technetium mononitride [Pm-3m, no. 221] by r2SCAN meta-GGA => E_form -0.1 eV/atom
cadmium aluminum telluride Cd2Al6Te11 [P21, no. 4] by r²SCAN+rVV10 => E_form -0.5 eV/atom